Computed values

r2SCAN on a learned potential's paths run on CaPtGe₂ [Immm], Ge diffusing interstitially, path: the easiest that leads in all three directions finished: migration energy for three-dimensional diffusion = 2.43 eV
r2SCAN on a learned potential's paths run on Ca₅(BO₃)₃F [Cm], Ca vacancy migration, ion charge: 2, path: the easiest that leads in all three directions finished: migration energy for three-dimensional diffusion = 1.29 eV
r2SCAN on a learned potential's paths run on ordered Mg₀.₂₅Zn₀.₇₅O [Pmn2₁], Mg diffusing interstitially, ion charge: 2, path: the easiest that leads in all three directions finished: migration energy for three-dimensional diffusion = 1.06 eV
r2SCAN on a learned potential's paths run on Ag₂FeSnS₄ [I-42m], Ag diffusing interstitially, ion charge: 1, path: the easiest that leads in all three directions finished: migration energy for three-dimensional diffusion = 0.34 eV
r2SCAN on a learned potential's paths run on CuAl2-type dimanganese boride, Mn vacancy migration, path: the easiest that leads in all three directions finished: migration energy for three-dimensional diffusion = 2.19 eV
r2SCAN on a learned potential's paths run on copper germanate [R-3], Cu vacancy migration, ion charge: 2, path: the easiest that leads in all three directions finished: migration energy for three-dimensional diffusion = 1.94 eV
r2SCAN on a learned potential's paths run on TaZn₂ [P6₃/mmc], Zn diffusing interstitially, path: the easiest that leads in all three directions finished: migration energy for three-dimensional diffusion = 0.83 eV
r2SCAN+rVV10 on a learned potential's paths run on Ruddlesden-Popper Ba₂ZrS₄, S vacancy migration, ion charge: -2, path: the easiest that leads in all three directions finished: migration energy for three-dimensional diffusion = 1.21 eV
r2SCAN on a learned potential's paths run on geikielite (magnesium titanate) [R-3], O vacancy migration, ion charge: -2, path: the easiest that leads in all three directions finished: migration energy for three-dimensional diffusion = 1.35 eV
r2SCAN+U on a learned potential's paths run on LaMoO₄ [C2/c], La vacancy migration, ion charge: 3, path: the easiest that leads in all three directions finished: migration energy for three-dimensional diffusion = 2.81 eV
r2SCAN+U on a learned potential's paths run on palladium cobaltate delafossite, O vacancy migration, path: the easiest that leads in all three directions finished: migration energy for three-dimensional diffusion = 5.55 eV
r2SCAN+rVV10 on a learned potential's paths run on Zn4TeSe3 [P-43m], Se migration by the interstitial mechanism, path: the easiest that leads in all three directions finished: migration energy for three-dimensional diffusion = 0.74 eV
r2SCAN on a learned potential's paths run on hexagonal lanthanum oxide, O vacancy migration, ion charge: -2, path: the easiest that leads in all three directions finished: migration energy for three-dimensional diffusion = 0.80 eV
r2SCAN+rVV10 on a learned potential's paths run on CdGa2SnAs4 [I-42m], Cd migration by the vacancy mechanism, charge: 2, path: the easiest that leads in all three directions finished: migration energy for three-dimensional diffusion = 3.22 eV
r2SCAN on a learned potential's paths run on rhombohedral aluminum fluoride, F diffusing interstitially, ion charge: -1, path: the easiest that leads in all three directions finished: migration energy for three-dimensional diffusion = 0.69 eV
r2SCAN on a learned potential's paths run on Sc₃AsS₂ [P-3m1], S diffusing interstitially, path: the easiest that leads in all three directions finished: migration energy for three-dimensional diffusion = 0.95 eV